Calculated properties

optB88-vdW run on Hf2CSn MAX phase (P63/mmc), +6.75% shear strain between [1-100] and [0001] finished: density of states within about 0.2 eV of the Fermi level = 0.382 states/eV per atom
LDA run on rhombohedral tungsten disulfide finished: calculated band gap = 0.84 eV [measured: optical gap 2.07 eV (3R)]
rMS-RPBEl run on RhPt2Zn (P4/mmm) finished: volume = 14.3 Å³ per atom
HSE06 run on HgMg5S3Se3 (P3m1, #156) finished: formation energy = -1.26 eV per atom
PBEsol run on SrMgC2O6 (R-3, #148), (0001) biaxial strain, ε = -2% finished: volume = 11.3 Å³ per atom
HSE03 run on TiMo3 (Immm, #71) finished: volume = 15.4 Å³ per atom
MACE-MPA-0 (machine-learned potential) run on V6Nb (R-3, #148) finished: bulk modulus = 163 GPa
HSEsol run on La2Rh3Ge (R-3m, #166) (remark: without LO-TO splitting) finished: highest zone-center phonon frequency = 262 cm⁻¹